Calculated properties

Compound; Symmetry; Theory; Calculated bandgap energy [eV]
cubic manganese iridium chloride (MnIrCl6); Fm-3m; DFT-HSE06; 0.0
GaAlBi2; R3m; HSE06+D3; 0.0
CdAl4As4S; Cm; DFT-HSE06; 0.9
monoclinic Bi2O2(C4O4); C2/m; DFT-HSE06; 3.5